Relaxed structures from a DFT study of these cases:
- In on Si's site with added H near the interface of Si3N4 on Si(001)
- In on Si's site near the interface of Si3N4 on Si(001)

They can include metastable forms and reference structures, such as a clean host or a free molecule. Learned potentials proposed many of the starting structures, and made any amorphous part.

A periodic cell (H19InN72Si162), relaxed in r2SCAN:
254
Lattice="11.5491 0 0 0 11.5491 0 0.5542 0.4135 28.1478" pbc="T T T"
N 6.864 3.528 0.021
Si 6.563 8.951 0.039
N 11.403 5.027 0.092
N 6.562 10.639 0.119
H 0.11 5.991 0.271
N 4.041 3.928 0.462
N 4.162 0.229 0.57
Si 9.717 0.46 0.79
Si 9.924 4.559 0.976
Si 9.718 8.469 0.968
Si 2.485 3.454 1.14
Si 5.645 3.793 1.206
Si 2.556 11.517 1.231
Si 2.82 7.721 1.307
Si 5.65 11.415 1.406
Si 5.213 7.831 1.534
Si 9.972 2.369 2.209
Si 2.132 5.66 2.324
Si 9.773 6.392 2.367
Si 5.888 5.805 2.491
Si 9.633 10.21 2.474
Si 5.999 1.915 2.57
Si 2.173 9.632 2.558
Si 2.274 1.801 2.699
Si 5.718 9.676 2.917
Si 8.043 2.16 3.714
Si 0.195 6.053 3.678
Si 0.11 9.885 3.741
Si 0.209 2.148 3.774
Si 7.874 6.047 3.752
Si 3.971 5.767 3.869
Si 7.825 9.85 3.936
Si 4.153 1.927 4.046
Si 3.843 9.731 4.206
Si 0.194 4.11 5.089
Si 7.936 4.079 5.1
Si 0.186 7.927 5.105
Si 0.18 0.22 5.17
Si 7.899 0.268 5.212
Si 7.853 7.885 5.211
Si 4.054 3.926 5.287
Si 3.957 7.695 5.297
Si 4.013 0.117 5.48
Si 2.07 4.03 6.547
Si 6.028 4.029 6.544
Si 9.84 4.06 6.49
Si 9.823 7.858 6.491
Si 9.826 0.173 6.569
Si 2.03 7.845 6.588
Si 5.936 7.836 6.575
Si 2.02 0.199 6.671
Si 6.019 0.182 6.671
Si 9.836 2.146 7.877
Si 2.061 5.935 7.937
Si 5.978 5.933 7.936
Si 9.834 5.969 7.881
Si 9.827 9.748 7.894
Si 5.986 2.145 7.962
Si 2.047 2.151 7.966
Si 5.979 9.747 7.954
Si 2.076 9.761 7.952
Si 4.015 2.15 9.276
Si 7.938 2.131 9.27
Si 11.695 2.149 9.328
Si 11.711 5.948 9.302
Si 4.017 5.954 9.262
Si 7.92 5.967 9.255
Si 7.918 9.733 9.28
Si 11.715 9.726 9.313
Si 4.024 9.774 9.286
Si 7.923 0.157 10.55
Si 4.021 0.181 10.578
Si 7.961 4.076 10.621
Si 11.703 11.699 10.573
Si 4 4.072 10.656
Si 11.723 4.083 10.696
Si 4.01 7.841 10.677
Si 7.917 7.829 10.693
Si 11.748 7.815 10.736
Si 2.073 0.182 11.896
Si 5.99 0.208 11.855
Si 5.996 4.04 11.905
Si 9.808 11.668 11.945
Si 5.943 7.898 12.032
Si 2.096 4.076 12.063
Si 9.823 4.058 12.07
Si 2.136 7.833 12.138
Si 9.817 7.789 12.098
Si 2.035 2.08 13.237
Si 6.007 2.118 13.186
Si 9.816 2.05 13.261
Si 6.198 5.914 13.307
Si 9.804 9.762 13.347
Si 2.078 9.872 13.325
Si 5.984 9.901 13.277
Si 2.112 5.91 13.611
Si 9.836 5.91 13.57
H 5.004 5.712 14.425
Si 7.878 2.008 14.497
Si 11.715 2.018 14.571
Si 4.046 10.072 14.575
In 4.035 2.29 14.744
Si 7.871 9.745 14.671
Si 11.713 9.785 14.713
Si 7.881 5.832 14.939
Si 11.754 5.916 15.008
Si 3.733 5.938 15.43
Si 7.84 11.724 15.922
Si 4.116 8.299 16.003
Si 11.657 11.733 16.021
Si 7.842 3.709 16.07
Si 11.722 3.77 16.1
Si 7.767 7.871 16.138
Si 4.032 11.767 16.224
Si 11.837 7.986 16.25
Si 3.948 3.839 16.765
H 9.601 9.782 17.138
Si 9.683 0.671 17.28
Si 9.788 3.149 17.285
Si 9.736 8.294 17.313
Si 2.346 8.702 17.427
Si 6.041 11.672 17.426
Si 1.997 11.775 17.429
Si 5.921 8.533 17.494
Si 6.152 3.221 17.677
Si 1.791 3.301 17.776
N 6.158 10.111 18.23
N 2.07 10.241 18.302
N 6.292 1.545 18.471
N 1.608 1.629 18.509
N 2.759 7.437 18.563
N 5.65 7.353 18.739
H 6.354 6.619 18.779
N 9.801 3.995 18.878
H 11.575 7.178 18.919
H 6.921 10.065 18.919
N 6.659 4.342 18.965
N 1.32 4.531 18.968
Si 4.173 6.837 19.424
Si 9.905 11.151 19.409
N 4.015 5.107 19.465
N 11.105 9.883 19.466
Si 1.344 7.331 19.563
Si 9.802 8.707 19.623
Si 8.23 4.065 19.687
Si 11.32 4.245 19.775
Si 1.214 10.144 19.827
Si 0.761 1.358 20.07
N 8.722 10.069 20.126
N 10.645 0.862 20.242
Si 6.422 1.683 20.228
Si 5.374 4.305 20.204
Si 2.464 4.896 20.284
H 10.026 1.645 20.421
N 7.829 2.615 20.628
N 1.615 8.729 20.576
N 5.11 2.706 20.708
N 0.489 2.917 20.67
N 1.744 6.334 20.84
N 1.565 11.53 20.839
H 3.998 10.261 20.874
N 9.286 7.755 20.996
H 6.12 8.659 21.05
N 8.394 5.045 21.102
N 4.157 7.183 21.197
N 10.95 5.066 21.284
N 5.99 0.558 21.511
Si 2.578 7.729 21.547
H 6.52 5.797 21.62
Si 8.339 9.21 21.61
N 5.783 5.106 21.682
Si 9.594 6.148 21.694
N 3.09 4.373 21.827
N 6.614 9.209 21.752
N 3.983 10.395 21.887
Si 8.299 3.585 22.008
Si 11.246 3.485 22.058
Si 4.885 1.793 22.16
Si 4.285 5.708 22.222
Si 2.649 11.471 22.242
Si 5.696 10.569 22.297
N 3.17 1.573 22.369
N 9.784 2.775 22.395
H 11.597 8.759 22.489
Si 2.505 3.104 22.845
H 11.028 11.568 22.801
N 11.31 7.971 23.057
N 2.415 8.076 23.133
N 0.821 3.038 23.226
N 8.965 9.536 23.236
N 9.291 6.415 23.427
N 7.99 3.804 23.72
N 5.443 2.033 23.817
Si 9.82 8.082 23.836
N 2.102 10.835 23.82
N 10.895 11.521 23.811
N 8.223 0.94 23.858
Si 9.104 2.41 23.915
N 4.217 5.948 23.925
Si 1.105 7.428 23.944
N 6.051 10.821 24.005
N 1.356 5.785 24.097
H 4.439 7.92 24.249
Si 9.231 11.078 24.178
Si 2.672 9.244 24.333
Si 6.589 0.88 24.442
N 3.082 3.526 24.383
H 0.593 5.269 24.525
Si 8.392 5.324 24.485
N 4.306 8.819 24.702
Si 11.983 2.738 24.847
Si 2.825 5.201 24.751
Si 0.8 11.535 24.778
N 7.043 6.299 24.89
Si 5.496 5.638 25.022
N 10.276 2.504 25.084
Si 4.47 2.795 25.07
N 1.408 8.428 25.341
Si 5.563 9.767 25.291
N 1.295 1.48 25.536
N 10.1 8.393 25.559
N 5.242 4.136 25.794
N 11.948 4.079 25.907
N 8.814 10.835 25.855
N 9.119 4.886 26.014
N 11.886 10.711 26.149
N 6.581 1.009 26.186
N 3.928 1.727 26.312
Si 10.307 3.721 26.256
N 6.987 8.838 26.282
Si 11.665 9.033 26.269
Si 6.77 7.074 26.447
Si 8.822 9.223 26.354
N 2.815 5.337 26.491
N 4.756 10.577 26.526
N 5.195 6.517 26.575
Si 2.31 1.713 26.938
Si 5.042 0.634 26.998
H 4.044 10.037 27
Si 8.007 11.938 27.027
Si 4.444 5.06 27.072
Si 1.419 4.572 27.161
H 10.262 3.26 27.641
Si 8.586 5.084 27.681
N 7.793 6.583 27.692
Si 12.002 11.074 27.826
N 9.039 1.331 27.895
N 2.059 3.176 27.937
H 2.996 8.321 28.024
N 11.608 9.245 28.034
N 2.043 11.879 27.991
H 7.76 2.974 28.111
H 8.386 7.313 28.076
N 8.845 9.001 28.064

A periodic cell (H19InN72Si162, charge -2), relaxed in r2SCAN:
254
Lattice="11.5491 0 0 0 11.5491 0 0.5542 0.4135 28.1478" pbc="T T T"
N 6.869 3.53 0.016
Si 6.569 8.95 0.038
N 11.404 5.028 0.087
N 6.565 10.637 0.114
H 0.126 5.983 0.287
N 4.047 3.923 0.46
N 4.167 0.229 0.565
Si 9.719 0.459 0.792
Si 9.926 4.56 0.975
Si 9.721 8.468 0.968
Si 2.489 3.454 1.14
Si 5.651 3.792 1.206
Si 2.56 11.515 1.228
Si 2.829 7.716 1.301
Si 5.655 11.414 1.404
Si 5.22 7.826 1.53
Si 9.977 2.369 2.207
Si 2.14 5.658 2.324
Si 9.778 6.391 2.368
Si 5.896 5.802 2.493
Si 2.181 9.627 2.549
Si 9.639 10.207 2.471
Si 6.005 1.914 2.567
Si 2.28 1.8 2.693
Si 5.724 9.673 2.912
Si 8.048 2.159 3.711
Si 0.203 6.051 3.678
Si 0.121 9.88 3.732
Si 0.217 2.147 3.768
Si 7.881 6.043 3.756
Si 3.977 5.765 3.872
Si 7.831 9.846 3.933
Si 4.157 1.926 4.042
Si 3.849 9.726 4.201
Si 0.204 4.105 5.089
Si 7.944 4.074 5.103
Si 0.197 7.925 5.104
Si 0.194 0.215 5.156
Si 7.908 0.265 5.205
Si 7.862 7.883 5.215
Si 4.06 3.923 5.288
Si 3.964 7.694 5.301
Si 4.017 0.113 5.472
Si 9.844 0.166 6.547
Si 6.035 4.024 6.546
Si 9.852 4.052 6.491
Si 9.836 7.856 6.492
Si 2.077 4.025 6.552
Si 2.038 7.841 6.595
Si 5.946 7.833 6.579
Si 2.027 0.194 6.668
Si 6.024 0.177 6.658
Si 9.855 2.124 7.864
Si 2.072 5.929 7.946
Si 5.989 5.928 7.939
Si 9.849 5.963 7.88
Si 5.987 9.752 7.949
Si 9.844 9.757 7.883
Si 2.055 2.141 7.97
Si 5.994 2.131 7.956
Si 2.083 9.761 7.957
Si 7.957 2.108 9.246
Si 4.026 2.14 9.277
Si 11.703 2.142 9.334
Si 4.029 5.949 9.271
Si 11.72 5.941 9.312
Si 7.938 5.959 9.25
Si 7.936 9.741 9.262
Si 11.72 9.723 9.32
Si 4.034 9.77 9.289
Si 4.029 0.175 10.589
Si 7.982 4.04 10.585
Si 7.926 11.701 10.558
Si 11.717 11.694 10.591
Si 4.026 4.056 10.658
Si 11.739 4.072 10.708
Si 4.031 7.843 10.682
Si 7.937 7.847 10.661
Si 11.759 7.814 10.742
Si 2.088 0.177 11.925
Si 5.993 0.199 11.879
Si 6.047 4.041 11.866
Si 5.994 7.871 11.995
Si 9.814 11.663 11.958
Si 2.117 4.088 12.065
Si 9.82 4.058 12.06
Si 2.148 7.805 12.133
Si 9.813 7.774 12.086
Si 6.002 2.136 13.179
Si 2.059 2.09 13.251
Si 9.822 2.054 13.268
Si 6.083 5.895 13.289
Si 9.81 9.745 13.347
Si 2.088 9.844 13.334
Si 5.977 9.861 13.271
Si 2.14 5.907 13.632
Si 9.795 5.904 13.567
H 4.788 5.818 14.034
Si 7.873 2.016 14.499
Si 11.728 2.027 14.582
Si 4.05 9.992 14.61
Si 7.867 9.732 14.668
Si 11.717 9.764 14.725
In 4.054 2.317 14.784
Si 7.806 5.832 14.884
Si 11.755 5.919 14.982
Si 3.192 5.99 15.807
Si 7.829 11.721 15.913
Si 4.092 8.193 16.026
Si 11.665 11.725 16.021
Si 7.828 3.735 16.064
Si 11.746 3.797 16.103
Si 7.753 7.849 16.13
Si 4.018 11.753 16.203
Si 0.322 7.95 16.255
Si 3.952 3.91 16.774
H 9.586 9.775 17.166
Si 9.679 0.678 17.263
Si 9.79 3.164 17.258
Si 9.74 8.282 17.286
Si 2.361 8.732 17.444
Si 6.023 11.667 17.418
Si 1.999 11.775 17.445
Si 5.908 8.525 17.489
Si 6.127 3.227 17.655
Si 1.825 3.304 17.777
N 6.138 10.109 18.23
N 2.078 10.262 18.352
N 6.288 1.537 18.474
N 1.602 1.625 18.526
N 2.782 7.504 18.638
H 6.346 6.608 18.761
N 5.682 7.38 18.791
N 9.804 3.995 18.876
H 11.584 7.195 18.938
H 6.913 10.062 18.904
N 6.66 4.339 18.967
N 1.329 4.533 18.985
Si 4.191 6.87 19.449
Si 9.899 11.152 19.388
N 4.024 5.139 19.494
N 11.1 9.885 19.473
Si 1.349 7.358 19.585
Si 9.802 8.701 19.6
Si 8.231 4.062 19.674
Si 11.325 4.246 19.767
Si 1.203 10.154 19.85
Si 0.748 1.358 20.066
N 8.716 10.064 20.113
N 10.63 0.857 20.245
Si 6.418 1.685 20.212
Si 5.382 4.315 20.2
Si 2.468 4.917 20.283
H 10.012 1.649 20.384
N 7.828 2.614 20.63
N 1.582 8.746 20.634
N 5.112 2.716 20.711
N 0.474 2.914 20.672
N 1.746 6.349 20.86
H 3.984 10.251 20.882
N 1.542 11.54 20.873
N 9.295 7.76 20.999
H 6.138 8.688 21.018
N 8.393 5.045 21.097
N 4.164 7.198 21.23
N 10.95 5.07 21.284
N 5.989 0.565 21.513
H 6.517 5.804 21.626
Si 2.58 7.737 21.563
Si 8.344 9.215 21.593
N 5.787 5.105 21.694
Si 9.591 6.147 21.683
N 6.616 9.215 21.749
N 3.086 4.382 21.834
N 3.98 10.4 21.894
Si 8.294 3.587 21.999
Si 11.242 3.49 22.052
Si 4.886 1.801 22.154
Si 4.287 5.712 22.222
Si 2.644 11.478 22.245
Si 5.696 10.575 22.287
N 3.173 1.578 22.378
N 9.78 2.783 22.4
H 11.606 8.7 22.42
Si 2.503 3.11 22.841
H 11.034 11.567 22.798
N 11.318 7.979 23.073
N 0.818 3.045 23.226
N 2.423 8.074 23.154
N 8.963 9.541 23.231
N 9.286 6.42 23.422
N 7.985 3.808 23.72
N 5.444 2.036 23.818
Si 9.82 8.088 23.824
N 2.107 10.838 23.833
N 10.896 11.524 23.808
N 8.223 0.943 23.859
Si 9.101 2.417 23.911
N 4.217 5.946 23.932
Si 1.108 7.434 23.956
N 6.052 10.823 24.003
N 1.355 5.79 24.112
H 4.441 7.924 24.249
Si 9.231 11.079 24.169
Si 2.675 9.248 24.342
Si 6.588 0.882 24.437
N 3.078 3.526 24.386
H 0.59 5.269 24.525
Si 8.393 5.327 24.477
N 4.309 8.817 24.714
Si 11.981 2.738 24.843
Si 2.826 5.201 24.752
Si 0.798 11.536 24.777
N 7.043 6.298 24.891
Si 5.497 5.636 25.022
N 10.274 2.504 25.083
Si 4.468 2.795 25.066
Si 5.567 9.77 25.287
N 1.413 8.43 25.356
N 1.292 1.482 25.537
N 10.101 8.393 25.555
N 5.244 4.134 25.795
N 8.813 10.834 25.849
N 11.947 4.076 25.91
N 9.122 4.89 26.009
N 11.877 10.715 26.149
N 6.584 1.01 26.184
N 3.929 1.726 26.309
Si 10.306 3.722 26.253
N 6.99 8.837 26.279
Si 11.662 9.036 26.269
Si 8.824 9.222 26.349
Si 6.772 7.074 26.445
N 2.818 5.335 26.495
N 4.762 10.578 26.525
N 5.199 6.514 26.579
Si 2.311 1.712 26.934
Si 5.046 0.635 26.995
H 4.054 10.036 27.001
Si 8.01 11.936 27.022
Si 4.447 5.057 27.073
Si 1.421 4.57 27.161
H 10.252 3.259 27.636
Si 8.592 5.086 27.677
N 7.799 6.584 27.688
Si 12.003 11.076 27.826
N 9.043 1.326 27.89
N 2.063 3.174 27.934
H 3.005 8.313 28.017
N 11.611 9.246 28.033
N 2.047 11.876 27.986
H 7.764 2.976 28.106
H 8.391 7.314 28.073
N 8.85 9.001 28.059

A periodic cell (H19InN72Si162), relaxed in r2SCAN:
254
Lattice="11.5491 0 0 0 11.5491 0 0.5542 0.4135 28.1478" pbc="T T T"
N 6.864 3.527 0.024
Si 6.564 8.951 0.041
N 11.403 5.027 0.094
N 6.561 10.639 0.122
H 0.108 5.991 0.274
N 4.041 3.926 0.466
N 4.16 0.227 0.572
Si 9.716 0.46 0.796
Si 9.923 4.556 0.977
Si 9.719 8.47 0.971
Si 2.483 3.454 1.144
Si 5.644 3.792 1.21
Si 2.553 11.516 1.235
Si 2.814 7.72 1.312
Si 5.648 11.414 1.41
Si 5.209 7.83 1.534
Si 9.969 2.368 2.215
Si 2.128 5.656 2.326
Si 9.769 6.39 2.368
Si 5.884 5.803 2.493
Si 9.63 10.208 2.479
Si 5.995 1.913 2.574
Si 2.165 9.631 2.564
Si 2.269 1.8 2.703
Si 5.712 9.674 2.919
Si 8.037 2.157 3.719
Si 0.19 6.045 3.679
Si 0.202 2.142 3.782
Si 7.87 6.042 3.753
Si 0.101 9.879 3.753
Si 3.967 5.763 3.871
Si 7.819 9.846 3.938
Si 4.148 1.923 4.051
Si 3.838 9.727 4.211
Si 0.185 4.105 5.096
Si 7.928 4.076 5.103
Si 0.177 7.912 5.111
Si 0.166 0.215 5.183
Si 7.891 0.263 5.215
Si 7.844 7.879 5.212
Si 4.047 3.922 5.291
Si 3.95 7.689 5.299
Si 4.004 0.113 5.486
Si 6.02 4.026 6.549
Si 9.828 4.055 6.497
Si 9.809 7.837 6.495
Si 9.808 0.167 6.585
Si 2.062 4.027 6.551
Si 2.023 7.835 6.591
Si 5.929 7.825 6.578
Si 2.012 0.192 6.678
Si 6.013 0.174 6.675
Si 9.814 2.147 7.893
Si 2.049 5.929 7.944
Si 5.963 5.926 7.947
Si 9.8 5.954 7.901
Si 9.821 9.726 7.892
Si 2.034 2.147 7.97
Si 5.978 2.139 7.964
Si 5.977 9.736 7.953
Si 2.07 9.75 7.955
Si 4.007 2.147 9.274
Si 7.915 2.139 9.295
Si 11.681 2.149 9.331
Si 7.886 5.942 9.294
Si 4.004 5.954 9.274
Si 11.689 5.952 9.297
Si 7.917 9.679 9.278
Si 11.707 9.715 9.312
Si 4.023 9.752 9.284
Si 7.968 11.67 10.502
Si 4.028 0.169 10.558
Si 11.709 11.693 10.568
Si 3.969 4.063 10.66
Si 7.872 4.063 10.699
Si 11.678 4.091 10.688
Si 4.013 7.836 10.697
Si 7.873 7.8 10.738
Si 11.728 7.812 10.74
Si 6.036 11.661 11.776
Si 2.088 11.704 11.885
Si 9.818 11.655 11.947
Si 2.054 4.12 12.038
Si 5.886 4.11 12.021
Si 9.789 4.072 12.079
Si 2.122 7.826 12.129
Si 5.912 7.812 12.107
Si 9.799 7.777 12.105
Si 6.183 2.048 13.044
Si 1.998 2.096 13.155
Si 9.835 2.053 13.248
Si 2.078 9.86 13.33
Si 5.982 9.865 13.274
Si 9.804 9.752 13.352
Si 2.147 5.925 13.619
Si 5.865 5.904 13.594
Si 9.805 5.912 13.592
H 5.132 1.559 14.008
Si 7.931 2.009 14.528
Si 11.724 2.02 14.57
Si 4.049 10.072 14.574
Si 7.869 9.735 14.675
Si 11.713 9.781 14.718
In 3.7 2.381 14.947
Si 7.815 5.845 14.922
Si 11.763 5.923 14.993
Si 4.022 5.977 15.185
Si 7.843 11.714 15.925
Si 4.129 8.284 15.984
Si 11.661 11.733 16.021
Si 7.86 3.742 16.074
Si 11.737 3.783 16.096
Si 7.771 7.867 16.152
Si 4.014 11.758 16.222
Si 11.847 7.98 16.253
Si 4.015 4.038 16.799
H 9.614 9.786 17.137
Si 9.687 0.675 17.28
Si 9.803 3.153 17.283
Si 9.743 8.298 17.313
Si 2.359 8.698 17.419
Si 6.035 11.7 17.419
Si 1.999 11.775 17.437
Si 5.921 8.554 17.486
Si 6.171 3.252 17.669
Si 1.819 3.339 17.77
N 6.144 10.139 18.22
N 2.075 10.24 18.304
N 6.282 1.572 18.463
N 1.639 1.652 18.501
N 2.772 7.451 18.573
N 5.659 7.386 18.75
H 6.376 6.666 18.802
N 9.816 4.002 18.876
H 11.587 7.189 18.923
H 6.904 10.095 18.911
N 6.675 4.359 18.968
N 1.333 4.549 18.97
Si 4.185 6.857 19.43
Si 9.918 11.157 19.409
N 4.031 5.123 19.469
N 11.114 9.889 19.471
Si 1.356 7.344 19.567
Si 9.81 8.713 19.624
Si 8.245 4.074 19.685
Si 11.334 4.257 19.776
Si 1.222 10.151 19.829
Si 0.783 1.374 20.061
N 8.732 10.079 20.128
N 10.665 0.879 20.22
Si 6.426 1.697 20.223
Si 5.392 4.322 20.21
Si 2.477 4.91 20.288
H 10.045 1.665 20.385
N 7.841 2.621 20.621
N 1.621 8.739 20.586
N 5.122 2.724 20.713
N 0.506 2.93 20.668
N 1.753 6.345 20.845
N 1.577 11.542 20.835
H 4.003 10.265 20.875
N 9.293 7.762 20.997
H 6.133 8.679 21.036
N 8.406 5.049 21.102
N 4.165 7.193 21.204
N 10.959 5.073 21.285
N 5.995 0.569 21.506
H 6.529 5.817 21.63
Si 2.586 7.738 21.553
Si 8.347 9.218 21.61
N 5.795 5.122 21.689
Si 9.603 6.154 21.697
N 6.622 9.22 21.748
N 3.101 4.383 21.829
N 3.991 10.403 21.888
Si 8.31 3.587 22.004
Si 11.255 3.49 22.056
Si 4.893 1.804 22.16
Si 4.294 5.718 22.228
Si 2.657 11.48 22.242
Si 5.704 10.578 22.294
N 3.179 1.582 22.367
N 9.793 2.775 22.392
H 11.602 8.759 22.487
Si 2.513 3.112 22.845
H 11.033 11.57 22.803
N 11.315 7.974 23.06
N 2.421 8.081 23.139
N 0.829 3.043 23.225
N 8.969 9.54 23.238
N 9.295 6.419 23.429
N 7.999 3.806 23.716
N 5.448 2.038 23.819
Si 9.824 8.086 23.838
N 2.107 10.841 23.819
N 10.898 11.523 23.813
N 8.228 0.944 23.859
Si 9.112 2.412 23.912
N 4.222 5.953 23.931
Si 1.11 7.433 23.948
N 6.057 10.826 24.005
N 1.361 5.79 24.101
Si 9.235 11.081 24.181
H 4.442 7.924 24.251
Si 2.677 9.251 24.336
Si 6.594 0.884 24.445
N 3.087 3.531 24.385
H 0.598 5.274 24.529
Si 8.396 5.325 24.485
N 4.311 8.823 24.704
Si 11.99 2.742 24.846
Si 2.829 5.205 24.755
Si 0.803 11.54 24.779
N 7.048 6.3 24.892
Si 5.5 5.64 25.027
N 10.283 2.507 25.081
Si 4.473 2.797 25.073
N 1.412 8.434 25.344
Si 5.568 9.772 25.29
N 1.299 1.484 25.537
N 10.103 8.396 25.561
N 5.246 4.138 25.798
N 11.952 4.084 25.906
N 8.816 10.838 25.857
N 9.121 4.884 26.016
N 6.583 1.011 26.189
N 11.887 10.716 26.151
N 3.931 1.73 26.315
Si 10.312 3.722 26.256
N 6.99 8.84 26.283
Si 11.667 9.038 26.271
Si 6.775 7.076 26.45
Si 8.825 9.226 26.357
N 2.818 5.339 26.495
N 4.759 10.58 26.526
N 5.2 6.518 26.58
Si 2.312 1.715 26.94
Si 5.044 0.635 27.001
H 4.048 10.037 26.998
Si 8.008 11.939 27.031
Si 4.447 5.061 27.077
Si 1.421 4.574 27.164
H 10.269 3.257 27.64
Si 8.587 5.082 27.683
N 7.798 6.583 27.694
Si 12.002 11.078 27.828
N 9.039 1.332 27.899
N 2.06 3.178 27.939
H 2.988 8.32 28.03
N 11.609 9.249 28.036
N 2.043 11.881 27.993
H 7.76 2.974 28.114
H 8.393 7.312 28.078
N 8.846 9.002 28.066
